When the ligand transfer F* + Zn(CH3)2 → CH3* + ZnF(CH3), which hands CH3 to a top Si atom (originally bonded to 3 O and 1 F) on amorphous SiO2 with 4.1 F/nm² (1.45 nm² cell) is calculated with r2SCAN+rVV10 (remark: not checked against measurements; one patch of a glass that a learned potential made; the surface is metastable, as it has a lower form), the ΔE_ads before reaction (negative if bound) is -0.42 eV, the reaction energy ΔE = E(separated products) − E(separated reactants) is 0.30 eV, the reaction energy before product desorption, relative to the separated reactants is -0.20 eV and the ΔE_des of the gaseous product is 0.50 eV. We ran r2SCAN+rVV10 on the reaction N-H* + Ti(OMe)4 → N-Ti(OMe)3* + MeOH (first ligand exchange) on β-Si3N4(0001) surface with 6.0 NH2/nm² and 6.0 NH/nm² (1.50 nm² cell) (remark: not checked against measurements) and found that its ΔE_ads of the pre-reaction complex (negative when bound) is -0.98 eV, its reaction energy after byproduct desorption, relative to the separated reactants is 0.09 eV, its ΔE (separated reactants → adsorbed products, before desorption) is -0.50 eV and its volatile by-product desorption energy is 0.59 eV. When the reaction SiH2Cl2(g) + Cl* → H* + SiHCl3(g) (exchange with a surface group; the two bonds swap partners) at a surface Ge atom on Cl-terminated Ge(001)-(2×1) (2.56 nm² cell) is calculated with ωB97M-V//r2SCAN+rVV10 with a CCSD(T) cluster correction (remark: not checked against measurements), the adsorption energy of the reactant before it reacts (negative values mean binding) is -0.28 eV, the net reaction energy including product desorption, from separated reactants to separated products is -0.36 eV, the reaction energy ΔE, separated reactants → adsorbed products (before desorption) is -0.62 eV and the energy of desorption of the gaseous product is 0.26 eV.